ordered SrS0.5Te0.5 (#160)
functional: HSE12s
theoretical direct band gap: 2.954 eV

ordered Hf0.75Ti0.25O2 (#12)
functional: GW (G0W0@r2SCAN)
theoretical direct band gap: 4.346 eV

InGaAl2N4 (#111), -1% (001) biaxial strain
functional: TASK
theoretical direct band gap: 3.075 eV

MgZn3Se2Te2 (#156), -2.4% (0001) biaxial strain
functional: r2SCAN meta-GGA
theoretical direct band gap: 1.195 eV